According to r²SCAN+rVV10, WF6 adsorbate on NH2/NH-terminated β-Si3N4(10-10) (4.5 NH2 nm⁻², 4.5 NH nm⁻²) (molecular adsorbate, areal density 0.76 nm⁻²) (remark: not checked against measurements; a bond of the surface opens) has an electronic adsorption energy ΔE_ads, exothermic negative of -1.27 eV.
At the DFT-HSE06 level, interstitial H in MgO [Fm-3m] (net spin 0 μB at charge +1 and 1 μB at charge 0) (remark: one charge is never the lowest (negative U); one vibration describes it poorly; from an extrapolated curve; such values missed their lab check) shows a Huang-Rhys parameter for charge state 0, from the relaxed geometry of charge state +1 of 37.
At the harmonic transition-state theory on RPBE//rev-vdW-DF2 level, the reaction SiH2Cl2* → SiHCl2* + H* on Si-terminated MnP-type RhSi(011) (axes b < a < c) precovered with 10.1 F per nm² (in-plane cell area 1.58 nm²) (remark: the surface itself rearranges; the layer rearranges into a lower form than its reference; the layer has a lower arrangement that the search missed; counts from the reactant's rearranged layer; may include a further rebuilding of the surface; the reactant is unbound in this method, so this means little) shows a log10(k1/s⁻¹), forward step, T = 200 °C of 6.3, a log10(k1/s⁻¹), forward step, T = 300 °C of 7.2 and a log10(k1/s⁻¹), forward step, T = 400 °C of 7.9.
According to DFT-HSE06, S on N's site next to a vacancy of Ga in wurtzite GaN [P63mc] (charge 0, spin 1, about C1 symmetry, nucleus: Ga with 4 N at 1.92 to 1.95 Å, 1.93 Å from the atom with the most spin) (remark: the isotropic part lacks core polarization) has an isotropic hyperfine parameter a(⁶⁹Ga) of -50.9 MHz and a b(⁶⁹Ga) (axial hf term, A∥ = a + 2b) of 0.50 MHz.
At the HISS level, Ge on Ga's site with added H near the interface of Si3N4 on the polar faces of GaN (Ga-face GaN(0001)/Si3N4, interface no. 1, 3.2 Å on the GaN side) (remark: one site in one model; shallow levels aren't counted; the passivant doesn't stay bonded at the defect; its depth differs with its charge) shows a thermodynamically stable charge state for EF at the GaN valence band maximum of 2 e and a most stable defect charge when the Fermi energy is at the bottom of the GaN conduction band of 0.00 e.
At the RPBE//r²SCAN+rVV10 level, the etch step *RuCl + *Cl → RuCl2(g) (the Ru is an adatom, and takes Cl from the terrace) on RuAl(110) bearing 1.0 Cl per nm² on the terrace (surface area of 1.00 nm² per cell) (remark: not checked against measurements; its electronic state is in doubt; r2SCAN+rVV10's magnetism here may be an artefact; the open-shell product is less sure) shows a ΔE_rxn (to separated products) of 3.68 eV and a desorption energy of the volatile product of 3.29 eV.
At the DD-PBE0 on HSE06 geometries level, O on C's site next to S on C's site in C [Fd-3m] (charge +1, spin 1/2, about Cs symmetry, nucleus: C with 4 C at 1.50 to 1.56 Å, 1.5 Å from the atom with the most spin) shows an isotropic ¹³C hyperfine coupling constant of -15.9 MHz, a b(¹³C) (where A∥ = a + 2b) of 0.84 MHz and a Voronoi spin population of the atom of -0.007 electrons.
At the DFT-r2SCAN level, Mn substituting for Al at the Σ5 (310)[001] symmetric tilt grain boundary in θ-CuAl2 (1.1 solute atoms per nm²) (remark: may include another fault beside the boundary) shows a shortest Mn–Al interatomic distance of 2.65 Å, a shortest Mn–Cu interatomic distance of 2.92 Å, a Bader charge on the manganese solute of 0.22 e, a solute-induced expansion normal to the boundary (relative to the clean boundary) of -0.01 Å and a magnetic moment of the Mn solute of 3.79 μB.
At the r²SCAN+rVV10 level, a single N2 molecule on ideal (defect-free) free-standing 2D InSe monolayer (remark: r2SCAN+rVV10 missed its lab check on the few such cases measured) shows an adsorption energy at the physisorption minimum (negative for binding) of -0.079 eV and an energy in the potential well inside the pore with respect to the isolated gas species of 2.36 eV.
According to r²SCAN + harmonic transition-state theory, a regular N atom near the interface of nitrided SiO2 on the polar faces of 4H-SiC (1.2 Å into the amorphous SiO2 from interface 1, the Si face, (0001), of 4H-SiC against nitrided SiO2, total charge +1, reaction: H in a bond of the channel → H on the interface's N) (remark: one path at one site in one model; only H's modes are counted; no tunnelling; not checked against measurements) has a hydrogen-to-deuterium isotope effect on the forward reaction rate at 125 °C of 2.9, a hydrogen-to-deuterium isotope effect on the forward reaction rate at 400 °C of 2.0, a kr,H/kr,D at 125 °C of 4.6 and a kr,H/kr,D at 400 °C of 2.5.
According to DFT-r2SCAN, one N atom replacing one O atom in amorphous Ga-Zn oxide (Ga:Zn atomic ratio 1:1) (defect charge -1, behaving as a nitride ion, N bound to Ga at 1.85 Å and 1.85 Å and to Zn at 2.01 Å and 2.04 Å) (remark: a learned potential made the glass) has an ω_max of the defect (harmonic, host fixed) of 841 cm^-1 and a Bader charge of that N of -1.62 e.
According to DFT-r2SCAN, B at the coincidence interface of Ru(0001) with N-terminated wurtzite AlN(000-1) (most stable interstitial site, one solute atom per 0.76 nm², matched at 4:3 surface cells, rotated by 30°, AlN strained by 0.5% and 0.5%) (remark: not checked against measurements; an idealized interface, with no sites tried inside the AlN) has an energy of the segregated solute minus that of the solute on an interstitial site in bulk Ru of -0.84 eV.